HgCd₂ in I4/mmm / DFT-r2SCAN / net magnetic moment μ 0.00 μB per atom
Rb₃HfSbS₂ in Cm / DFT-PBE / net magnetic moment μ 0.00 μB per atom
gallium β-alumina (GaAl₁₁O₁₇) / r²SCAN+rVV10 / net magnetic moment μ 0.00 μB per atom
CaC₂O₂N₂ in R3̄ / DFT-HSE06 / net magnetic moment μ 0.00 μB per atom